DFT results

formula; case; method; remark; QE at 355 nm [%]; product of 3 dB bandwidth and QE [GHz]
rock-salt barium monoselenide; wavelength: 355, thickness: 2000, diameter: 80, bias: 5, gap: HSE06, bands: semilocal, shift: 0.61; a photodiode's simulation (drift-diffusion from r2SCAN+rVV10 and HSE06, with an input set by hand); with an input set by hand; 0.00; 0.00